Simulation summary

formula, space group, case, theory, calculated band gap [eV], lab value
Ca2 Co2 Mg1, "Immm, No. 71", keeping the Ca2MgRh2 lattice, DFT (r2SCAN), 0.00, -
Ti2Mo8AlNi, P-1, at 9 GPa, HISS, 0.00, -
NiPbH6, R-3m, +1.2% biaxial strain in the (10-10) plane, hybrid DFT (HSE06), 3.03, -
Rh2RuAl4, R3m, +2% biaxial strain in the (0001) plane, hybrid DFT (HSE06), 0.00, -
Rh1 V3, "Pm-3n, No. 223", -, OFR2, 0.00, "band gap = 0 eV (A15, a metal, no gap)"
C2H6Mg, "P2_1/c, No. 14", keeping the C2H6Zn lattice, AM05, 2.69, -
elemental chlorine (Cl), "Pbca, No. 61", at 8 gigapascals, r2SCAN+D3(BJ), 1.78, -
Cl5 La3 O4 Ti1, "Pnma, No. 62", ε_biax = -3% in the (100) plane, hybrid DFT (HSE06), 5.20, -